Computed values

## tetragonal calcium yttrium telluride (Ca4YTe5) (I4/mmm, tetragonal)
r²SCAN+rVV10 results
shear modulus of elasticity: 29.4 GPa
E: 72.8 GPa
Poisson's ratio: 0.24
density ρ: 4.74 g/cc
bulk modulus −V(∂P/∂V): 46.6 GPa
universal anisotropic index: 1.0

## orthorhombic HfP2Se6 (Fdd2, orthorhombic)
r²SCAN+rVV10 results
volume per atom: 29.0 Å³/atom

## tetragonal Ir-Zr-Ga compound Ir2ZrGa (I4/mmm, tetragonal)
r2SCAN results
remark: metallic, and in good metals electrons carry most of the heat
carrier thermal conductivity at 300 K according to the Wiedemann–Franz law: 64 W/m·K
Pugh's ratio B/G: 2.62
longitudinal wave velocity: 4.88 km s⁻¹
transverse sound velocity: 2.46 km s⁻¹
mean acoustic wave velocity: 2.76 km s⁻¹
θD: 327 K
κL,min: 0.87 W/m·K

## rhombohedral CuIn2S3Cl (R-3m, rhombohedral)
r2SCAN results
electron occupation of the 3d subshell per copper atom: 9.7
occupied Cu 3d band centre relative to the VBM: -1.29 eV
electron occupation of the 5s subshell per indium atom: 0.9
occupied In 5s band centre relative to the VBM: -6.36 eV
electron occupation of the 5p subshell per indium atom: 1.5
electron occupation of the 3p subshell per sulfur atom: 4.7

## monoclinic Fe-Pd-Au compound Fe2Pd4Au3 (C2/m, monoclinic)
r2SCAN results
Fe 3d PDOS at EF (states/eV/Fe atom): 1.21
Pd 4d PDOS at EF (states/eV/Pd atom): 0.42
Au 5d PDOS at EF (states/eV/Au atom): 0.12

## BaPd5P3 (Cmcm)
r2SCAN results
bandwidth of hyperbolic dispersion: 0.00 eV
average interband ε₂ between 800 and 2500 nm: 32

## rhombohedral gadolinium tantalum carbide (GdTaC2) (R-3m, rhombohedral)
r2SCAN results
absolute local spin moment on Gd including SOC: 6.89 μB

## Sr6Si2NF (Fm-3m)
r²SCAN+rVV10 results
nearest-neighbour bond length d(Sr–N): 2.47 Å
nearest-neighbour bond length d(Sr–F): 2.61 Å
nearest-neighbour bond length d(Sr–Si): 3.59 Å

## tetragonal titanium aluminum nitride (Ti6Al2N) (I4/mmm, tetragonal)
r2SCAN results
11 component of the elastic stiffness tensor in Voigt notation: 244 GPa
12 component of the elastic stiffness tensor in Voigt notation: 61.3 GPa
13 component of the elastic stiffness tensor in Voigt notation: 132 GPa
33 component of the elastic stiffness tensor in Voigt notation: 155 GPa
44 component of the elastic stiffness tensor in Voigt notation: 98.9 GPa
66 component of the elastic stiffness tensor in Voigt notation: 27.4 GPa

## monoclinic zinc manganese oxide (Zn3Mn3O8) (C2/m, monoclinic)
r²SCAN+U shifted to the HSE06 gap results
refractive index at 589 nm at 26° to the c axis: 2.44
n (E ∥ b, λ = 589 nm): 2.48
n(589 nm) at 61° from the a axis: 2.52

## monoclinic sodium zinc platinum oxide (Na3Zn2PtO6) (C2/m, monoclinic)
r2SCAN results
nearest-neighbour bond length d(Pt–O): 2.01 Å
nearest-neighbour bond length d(Zn–O): 2.12 Å
nearest-neighbour bond length d(Na–O): 2.33 Å

## orthorhombic Pd-Ag-Zn compound PdAg2Zn3 (Cmmm, orthorhombic)
r2SCAN results
plasma frequency: 8.53 eV
Fermi velocity vF (rms): 12.2 ×10⁵ m/s
figure of merit ρ0λ: 8.40 ×10⁻¹⁶ Ω m²
ħω_p,min: 8.46 eV
largest principal plasma frequency: 8.59 eV
resistivity–mean free path product along the best axis: 8.33 ×10⁻¹⁶ Ω m²

## monoclinic thallium actinium oxide (TlAcO3) (P2_1/m, monoclinic)
r2SCAN results
volume per atom: 19.5 Å³/atom

## Cs2Sr2PuO6 (C2/m)
r²SCAN+U results
energy above the convex hull: 32 meV per atom
density ρ: 5.52 g/cc

## Y3ONS2 (C2/m)
r2SCAN results
energy separation ΔE to the next valence band: 0.05 eV

## orthorhombic bismuth magnesium oxide (Bi2MgO5) (Cmcm, orthorhombic)
r2SCAN results
imaginary part of the interband dielectric function at 0.5 eV: 7.2
imaginary part of the interband dielectric function at 0.75 eV: 1.9
imaginary part of the interband dielectric function at 1 eV: 0.62
imaginary part of the interband dielectric function at 1.25 eV: 0.32
imaginary part of the interband dielectric function at 1.5 eV: 0.14
imaginary part of the interband dielectric function at 2 eV: 0.02

## Cr2Pt9Ag (P4/mmm)
r2SCAN results
formation energy per atom: -0.23 eV per atom

## monoclinic barium yttrium copper selenide (BaYCuSe3) (P2_1/m, monoclinic)
r²SCAN+rVV10 shifted to the HSE06 gap results
static refractive index n(0): 2.50
ε_inf: 6.25
589 nm refractive index: 2.71
double refraction at long wavelengths: 0.091
refractive-index anisotropy at 589 nm: 0.153
photon energy hν at the 1 per micron onset of direct absorption: 2.32 eV

## CaTmAgTe3 (P21/m)
r²SCAN+rVV10 results
remark: 4f levels left out
energy above the convex hull: 5 meV per atom
density ρ: 6.66 g/cc
spin-orbit-corrected formation energy per atom: -1.326 eV per atom

## CrH16C8O2Br2 (P-1)
r²SCAN+rVV10 results
45 component of the elastic stiffness tensor in Voigt notation: -0.6 GPa
46 component of the elastic stiffness tensor in Voigt notation: -0.4 GPa
56 component of the elastic stiffness tensor in Voigt notation: 1.8 GPa

## orthorhombic strontium palladium oxide (SrPd3O6) (Cmmm, orthorhombic)
r2SCAN results
11 component of the elastic stiffness tensor in Voigt notation: 356 GPa
12 component of the elastic stiffness tensor in Voigt notation: 166 GPa
13 component of the elastic stiffness tensor in Voigt notation: 93.9 GPa
22 component of the elastic stiffness tensor in Voigt notation: 299 GPa
23 component of the elastic stiffness tensor in Voigt notation: 117 GPa
33 component of the elastic stiffness tensor in Voigt notation: 236 GPa

## orthorhombic lanthanum carbide (La4C5) (Pbam, orthorhombic)
r2SCAN results
calculated band gap: 0.00 eV

## tetragonal Ba-Ag-In compound BaAg5In (I-4m2, tetragonal)
r2SCAN results
mean atoms-in-molecules (AIM) basin volume for Ba: 24.8 Å3
mean atoms-in-molecules (AIM) basin volume for Ag: 21.5 Å3
mean atoms-in-molecules (AIM) basin volume for In: 21.2 Å3

## tetragonal Ba-Au compound Ba5Au3 (I4/mcm, tetragonal)
r2SCAN results
calculated band gap: 0.00 eV

## monoclinic titanium chromium boride (Ti3CrB4) (Pm, monoclinic)
r2SCAN results
electron occupation of the 3d subshell per titanium atom: 2.8
Ti 3d-band center vs. EF (occupied states): -2.04 eV
electron occupation of the 3d subshell per chromium atom: 5.1
Cr 3d-band center vs. EF (occupied states): -2.00 eV
electron occupation of the 2p subshell per boron atom: 2.6
B 2p-band center vs. EF (occupied states): -3.80 eV

## orthorhombic Ni-Pt-In compound Ni3Pt4In (Pmma, orthorhombic)
r2SCAN results
density of states at the Fermi energy including spin-orbit interaction: 0.73 per eV per atom

## La2RhN3 (Immm)
r2SCAN results
bulk elastic modulus: 159 GPa

## Zr2AuGa (P4/mmm)
r2SCAN results
nearest-neighbour bond length d(Zr–Ga): 2.93 Å
nearest-neighbour bond length d(Zr–Au): 2.99 Å

## NiRhSn2 (P-3m1)
r2SCAN results
Ni 3d PDOS at EF (states/eV/Ni atom): 0.40
Rh 4d PDOS at EF (states/eV/Rh atom): 0.43
Sn 5s PDOS at EF (states/eV/Sn atom): 0.054
Sn 5p PDOS at EF (states/eV/Sn atom): 0.35

## tetragonal barium europium iodide (Ba3EuI8) (I4/mmm, tetragonal)
HSE06 results
calculated Eg (direct): 3.50 eV
calculated electronic band gap Eg with SOC included: 3.19 eV

## monoclinic Pd-Au-Zn compound Pd8AuZn2 (C2/m, monoclinic)
r2SCAN results
calculated electronic band gap Eg with SOC included: 0.00 eV

## monoclinic Mg-Au-Zn compound Mg3Au4Zn2 (C2/m, monoclinic)
r2SCAN results
calculated electronic band gap Eg with SOC included: 0.00 eV